First-principles data

PrCo3Ga2 (P6/mmm) by DFT-r2SCAN → mean Bader basin volume (Pr) 19.3 Å³, mean Bader basin volume (Co) 14.2 Å³, mean Bader basin volume (Ga) 15.6 Å³
Ba2CoF6 (#139) by r²SCAN+U → mean Bader basin volume (Ba) 23.2 Å³, mean Bader basin volume (Co) 8.8 Å³, mean Bader basin volume (F) 13.5 Å³
Pd2Pt2P (#37) by DFT-r2SCAN → mean Bader basin volume (Pd) 14.7 Å³, mean Bader basin volume (Pt) 16.8 Å³, mean Bader basin volume (P) 11.0 Å³
Au5Zn5Al (P-1) by DFT-r2SCAN → mean Bader basin volume (Au) 21.5 Å³, mean Bader basin volume (Zn) 13.0 Å³, mean Bader basin volume (Al) 7.8 Å³
Mg5Pd2 (#194) by DFT-r2SCAN → mean Bader basin volume (Mg) 8.0 Å³, mean Bader basin volume (Pd) 46.2 Å³
Fr2RbTlCl6 (#225) by r²SCAN+rVV10 → mean Bader basin volume (Fr) 47.7 Å³, mean Bader basin volume (Rb) 24.9 Å³, mean Bader basin volume (Tl) 17.0 Å³, mean Bader basin volume (Cl) 35.7 Å³
disilicon tritelluride (#162) by r²SCAN+rVV10 → mean Bader basin volume (Si) 16.7 Å³, mean Bader basin volume (Te) 36.0 Å³
ordered Ba0.5Sr1.5Ga (#26) by DFT-r2SCAN → mean Bader basin volume (Ba) 36.2 Å³, mean Bader basin volume (Sr) 27.0 Å³, mean Bader basin volume (Ga) 58.9 Å³
Ca(BC4N4)2·3H2O (P-1) by r²SCAN+rVV10 → mean Bader basin volume (Ca) 11.8 Å³, mean Bader basin volume (B) 2.0 Å³, mean Bader basin volume (C) 12.3 Å³, mean Bader basin volume (O) 18.1 Å³, mean Bader basin volume (N) 21.7 Å³, mean Bader basin volume (H) 2.1 Å³
ZrPdAg (#194) by DFT-r2SCAN → mean Bader basin volume (Zr) 13.9 Å³, mean Bader basin volume (Pd) 21.4 Å³, mean Bader basin volume (Ag) 19.0 Å³
La7Ir2Sn2 (#44) by DFT-r2SCAN → mean Bader basin volume (La) 26.7 Å³, mean Bader basin volume (Ir) 35.5 Å³, mean Bader basin volume (Sn) 42.6 Å³
NaY(CN2)2 (#60) by DFT-r2SCAN → mean Bader basin volume (Na) 9.0 Å³, mean Bader basin volume (Y) 13.1 Å³, mean Bader basin volume (C) 7.3 Å³, mean Bader basin volume (N) 19.4 Å³